Simulation summary

Crystal, Case, Method, Remark, "Core-level Al 2p binding energy (from the Fermi level, calibrated to one measured line) [eV]"
monoclinic HfO2(001) between Ti3AlC(001) electrodes, "Al atom (bonded to 1 O at 1.92 Å, 1 C at 2.05 Å and 4 Ti at 2.76 to 3.00 Å; bonded to the added C; in the electrode's outer plane) at interstitial C (0.5 Å outside the electrode's outer plane) in a stack", r2SCAN ΔSCF, atoms' shifts narrowly missed their lab check; one small model of the interface; the stack's own moments are left out, 73.08
TaN(001)/a-Al₂O₃/TaN(001) stack with 4.8 extra O atoms per nm², Al atom (bonded to 5 O at 1.90 to 1.97 Å and 1 F at 1.91 Å; bonded to the added F; 4.0 Å into the amorphous Al2O3 from the electrode's outer plane) at F on O's site (2.1 Å into the amorphous Al2O3 from the electrode's outer plane) in a stack, PBEsol ΔSCF on r2SCAN geometries, "atoms' shifts narrowly missed their lab check; one small model of the interface; the stack has a lower, rebuilt form; the oxide's binding energies are probably too high", 76.02